rhombohedral FeF3 [R-3c]; HSE06; band gap narrowing due to parallel spin alignment (HSE06): 1.55 eV; HSE06 energy gap of the FM spin configuration: 3.90 eV
TlCr5S8 [C2/m]; HSE06; band gap narrowing due to parallel spin alignment (HSE06): 0.30 eV; HSE06 energy gap of the FM spin configuration: 1.55 eV